First-principles data

formula & space group & system & method & result \\
\hline
MgCdS2 & P-4m2 & - & PBEsol & elastic stiffness constant C33 69.98 GPa; elastic stiffness constant C44 26.41 GPa; VRH Poisson's ratio 0.366; vL (polycrystal) 4.857 km/s; speed of sound (shear waves, polycrystal) 2.236 km/s; Debye characteristic temperature from elastic data 261.7 K \\
TaTi2Si2C5 & P3m1, #156 & - & r2SCAN & elastic stiffness constant C33 316.6 GPa; elastic stiffness constant C44 52.71 GPa; VRH Poisson's ratio 0.318; vL (polycrystal) 7.466 km/s; speed of sound (shear waves, polycrystal) 3.859 km/s; Debye characteristic temperature from elastic data 558.3 K \\
GdLa3O & P4/mmm & - & PBEsol & elastic stiffness constant C33 91.54 GPa; elastic stiffness constant C44 38.78 GPa; maximum local spin moment 7.285 μB; VRH Poisson's ratio 0.253; vL (polycrystal) 3.640 km/s; speed of sound (shear waves, polycrystal) 2.094 km/s \\
MnRh2Ga4 & P4/mmm, #123 & - & PBEsol & elastic stiffness constant C33 210.7 GPa; elastic stiffness constant C44 64.05 GPa; maximum local spin moment 2.035 μB; VRH Poisson's ratio 0.340; vL (polycrystal) 5.021 km/s; speed of sound (shear waves, polycrystal) 2.469 km/s \\
tetragonal LaVO4 & I4_1/amd, #141 & - & r2SCAN & elastic stiffness constant C33 293.2 GPa; elastic stiffness constant C44 37.01 GPa; VRH Poisson's ratio 0.361; vL (polycrystal) 5.942 km/s; speed of sound (shear waves, polycrystal) 2.771 km/s; Debye characteristic temperature from elastic data 375.1 K \\
RbKZrCl6 & I-4, #82 & - & r2SCAN & elastic stiffness constant C33 18.21 GPa; elastic stiffness constant C44 4.36 GPa; VRH Poisson's ratio 0.325; vL (polycrystal) 2.667 km/s; speed of sound (shear waves, polycrystal) 1.360 km/s; Debye characteristic temperature from elastic data 147.2 K \\
CoPd5Si3 & I-4m2, #119 & - & r2SCAN & elastic stiffness constant C33 293.1 GPa; elastic stiffness constant C44 49.59 GPa; VRH Poisson's ratio 0.351; vL (polycrystal) 5.536 km/s; speed of sound (shear waves, polycrystal) 2.651 km/s; Debye characteristic temperature from elastic data 362.6 K \\
LiIrGe2O6 & R3, #146 & - & r2SCAN & elastic stiffness constant C33 274.0 GPa; elastic stiffness constant C44 83.44 GPa; VRH Poisson's ratio 0.295; vL (polycrystal) 6.288 km/s; speed of sound (shear waves, polycrystal) 3.392 km/s; Debye characteristic temperature from elastic data 530.3 K \\
CsHgAlCl6 & P312, #149 & - & PBEsol & elastic stiffness constant C33 19.99 GPa; elastic stiffness constant C44 6.53 GPa; VRH Poisson's ratio 0.356; vL (polycrystal) 2.766 km/s; speed of sound (shear waves, polycrystal) 1.306 km/s; Debye characteristic temperature from elastic data 138.7 K \\
Ag2In2SnSb & R3m, #160 & - & PBEsol & elastic stiffness constant C33 75.49 GPa; elastic stiffness constant C44 12.71 GPa; VRH Poisson's ratio 0.419; vL (polycrystal) 3.183 km/s; speed of sound (shear waves, polycrystal) 1.187 km/s; Debye characteristic temperature from elastic data 138.3 K \\
Cu6AuSn & P-6m2, #187 & - & PBEsol & elastic stiffness constant C33 233.6 GPa; elastic stiffness constant C44 34.84 GPa; VRH Poisson's ratio 0.382; vL (polycrystal) 4.295 km/s; speed of sound (shear waves, polycrystal) 1.874 km/s; Debye characteristic temperature from elastic data 266.2 K \\
Os4IrCoSi2 & P-4m2, #115 & - & LDA & elastic stiffness constant C33 505.6 GPa; elastic stiffness constant C44 144.4 GPa; VRH Poisson's ratio 0.350; vL (polycrystal) 5.410 km/s; speed of sound (shear waves, polycrystal) 2.598 km/s; Debye characteristic temperature from elastic data 371.6 K \\
PbB2SnO6 & R-3, #148 & - & r2SCAN & elastic stiffness constant C33 119.3 GPa; elastic stiffness constant C44 41.62 GPa; VRH Poisson's ratio 0.318; vL (polycrystal) 5.590 km/s; speed of sound (shear waves, polycrystal) 2.890 km/s; Debye characteristic temperature from elastic data 419.1 K \\
YAg2Ga2 & I4/mmm, #139 & - & r2SCAN & elastic stiffness constant C33 128.5 GPa; elastic stiffness constant C44 37.02 GPa; VRH Poisson's ratio 0.349; vL (polycrystal) 4.187 km/s; speed of sound (shear waves, polycrystal) 2.014 km/s; Debye characteristic temperature from elastic data 250.3 K \\
LaOH & R-3m, #166 & - & PBEsol & elastic stiffness constant C33 139.3 GPa; elastic stiffness constant C44 39.70 GPa; VRH Poisson's ratio 0.283; vL (polycrystal) 5.234 km/s; speed of sound (shear waves, polycrystal) 2.877 km/s; Debye characteristic temperature from elastic data 385.1 K \\
Zr4C2SbS & P-6m2, #187 & - & PBEsol & elastic stiffness constant C33 280.7 GPa; elastic stiffness constant C44 125.7 GPa; VRH Poisson's ratio 0.269; vL (polycrystal) 6.350 km/s; speed of sound (shear waves, polycrystal) 3.569 km/s; Debye characteristic temperature from elastic data 466.9 K \\
KB2BiO6 & R-3, #148 & - & PBEsol & elastic stiffness constant C33 52.19 GPa; elastic stiffness constant C44 18.94 GPa; VRH Poisson's ratio 0.268; vL (polycrystal) 4.478 km/s; speed of sound (shear waves, polycrystal) 2.522 km/s; Debye characteristic temperature from elastic data 350.5 K \\
Sc2PdGa2 & P4/mbm, #127 & - & HISS & elastic stiffness constant C33 157.1 GPa; elastic stiffness constant C44 76.92 GPa; VRH Poisson's ratio 0.270 \\
MgBeGe2P4 & I-4, #82 & keeping the MgBeSi2P4 lattice & PBEsol & elastic stiffness constant C33 133.9 GPa; elastic stiffness constant C44 55.52 GPa; VRH Poisson's ratio 0.308; vL (polycrystal) 6.703 km/s; speed of sound (shear waves, polycrystal) 3.531 km/s; Debye characteristic temperature from elastic data 443.8 K \\
Ti2Mn2Pd2AlGe & P-4m2, #115 & - & r2SCAN & elastic stiffness constant C33 225.5 GPa; elastic stiffness constant C44 105.5 GPa; VRH Poisson's ratio 0.349; vL (polycrystal) 5.871 km/s; speed of sound (shear waves, polycrystal) 2.824 km/s; Debye characteristic temperature from elastic data 395.7 K \\
Rh4Ir & R-3m, #166 & - & PBEsol & elastic stiffness constant C33 609.4 GPa; elastic stiffness constant C44 167.3 GPa; VRH Poisson's ratio 0.252; vL (polycrystal) 6.189 km/s; speed of sound (shear waves, polycrystal) 3.565 km/s; Debye characteristic temperature from elastic data 493.6 K \\
TlBiSTe & R3m, #160 & - & PBEsol & elastic stiffness constant C33 46.18 GPa; elastic stiffness constant C44 30.05 GPa; VRH Poisson's ratio 0.268; vL (polycrystal) 2.898 km/s; speed of sound (shear waves, polycrystal) 1.631 km/s; Debye characteristic temperature from elastic data 174.2 K \\
V2Ta4C3N3 & P3m1, #156 & keeping the V2W4C3N3 lattice & r2SCAN & elastic stiffness constant C33 917.9 GPa; elastic stiffness constant C44 172.8 GPa; VRH Poisson's ratio 0.272; vL (polycrystal) 7.340 km/s; speed of sound (shear waves, polycrystal) 4.106 km/s; Debye characteristic temperature from elastic data 634.5 K \\
Ca2YS3 & P-3m1 & - & r2SCAN & elastic stiffness constant C33 124.6 GPa; elastic stiffness constant C44 60.96 GPa; VRH Poisson's ratio 0.221; vL (polycrystal) 6.482 km/s; speed of sound (shear waves, polycrystal) 3.879 km/s; Debye characteristic temperature from elastic data 454.5 K \\
Cd4Ag4Bi3Sb & I4mm, #107 & - & PBEsol & elastic stiffness constant C33 102.8 GPa; elastic stiffness constant C44 5.46 GPa; VRH Poisson's ratio 0.431; vL (polycrystal) 2.821 km/s; speed of sound (shear waves, polycrystal) 0.983 km/s; Debye characteristic temperature from elastic data 116.6 K \\
Nb2Rh2InSb & I-42d, #122 & - & HSE06 & elastic stiffness constant C33 265.9 GPa; elastic stiffness constant C44 73.78 GPa; VRH Poisson's ratio 0.319; vL (polycrystal) 5.473 km/s; speed of sound (shear waves, polycrystal) 2.821 km/s; Debye characteristic temperature from elastic data 351.1 K \\
Ba2TaO4 & I4/mmm & - & PBEsol & elastic stiffness constant C33 210.5 GPa; elastic stiffness constant C44 38.82 GPa; VRH Poisson's ratio 0.309; vL (polycrystal) 5.048 km/s; speed of sound (shear waves, polycrystal) 2.654 km/s; Debye characteristic temperature from elastic data 353.1 K \\
Ti4CdSiC2 & P-6m2, #187 & keeping the Ti4InSiC2 lattice & r2SCAN & elastic stiffness constant C33 280.2 GPa; elastic stiffness constant C44 83.73 GPa; VRH Poisson's ratio 0.224; vL (polycrystal) 7.190 km/s; speed of sound (shear waves, polycrystal) 4.290 km/s; Debye characteristic temperature from elastic data 587.5 K \\
Ru2NiPtSi2 & P4/mmm, #123 & - & r2SCAN & elastic stiffness constant C33 379.7 GPa; elastic stiffness constant C44 109.0 GPa; VRH Poisson's ratio 0.316; vL (polycrystal) 5.810 km/s; speed of sound (shear waves, polycrystal) 3.013 km/s; Debye characteristic temperature from elastic data 430.3 K \\
Mg2Co2Si & P4/mbm, #127 & keeping the Mg2Co2Ge lattice & r2SCAN & elastic stiffness constant C33 163.8 GPa; elastic stiffness constant C44 55.37 GPa; VRH Poisson's ratio 0.247; vL (polycrystal) 6.301 km/s; speed of sound (shear waves, polycrystal) 3.653 km/s; Debye characteristic temperature from elastic data 492.6 K \\
LaPtAs & I4_1md, #109 & - & BEEF-vdW & elastic stiffness constant C33 176.8 GPa; elastic stiffness constant C44 30.53 GPa; VRH Poisson's ratio 0.341; vL (polycrystal) 3.882 km/s; speed of sound (shear waves, polycrystal) 1.906 km/s; Debye characteristic temperature from elastic data 223.2 K \\
HgCd4Se5 & I-4, #82 & - & PBEsol & elastic stiffness constant C33 63.44 GPa; elastic stiffness constant C44 22.28 GPa; VRH Poisson's ratio 0.368; vL (polycrystal) 3.442 km/s; speed of sound (shear waves, polycrystal) 1.574 km/s; Debye characteristic temperature from elastic data 173.2 K \\